{"formula": "BaMgGe", "sg": "#129", "xc": "MACE-MPA-0 (machine-learned potential)", "formation energy from the elements [eV atom⁻¹]": -0.54}
{"formula": "Hf3GeO8", "sg": "#148", "xc": "PBEsol", "c33 [GPa]": 459.1, "c44 [GPa]": 101.0, "ν (Hill average)": 0.325, "polycrystalline P-wave velocity [km/s]": 6.407, "polycrystalline transverse sound velocity [km/s]": 3.263, "elastic Debye temperature θD [K]": 495.8}
{"formula": "In3PAsSb", "sg": "#44", "case": "(001) biaxial strain, ε = +0.75%", "xc": "PET-OMAD-S (machine-learned potential)", "volume [Å3/atom]": 29.4}
{"formula": "Zn2SSe", "sg": "#156", "case": "uniaxial strain ∥ [11-20]: -1%", "xc": "PBE", "lowest zone-centre optic mode frequency (negative when imaginary) [cm⁻¹]": 57.93}
{"formula": "W3VS4Te4", "sg": "#6", "xc": "r²SCAN", "mean density of states in a window of roughly ±0.4 eV centred on EF [states/eV per atom]": 0.341}
{"formula": "Hf2CoRu3Si4", "sg": "#21", "xc": "PBE", "volume [Å3/atom]": 15.0}
{"formula": "elpasolite dipotassium sodium hexafluoroaluminate", "xc": "PBE+D3", "electron band mass [m_e]": 0.54}
{"formula": "Ti2Co3Al3", "sg": "#115", "case": "(001) biaxial strain, ε = -1.5%", "xc": "PBE", "lattice strain Δd/d0 of the (001) planes [%]": 1.613}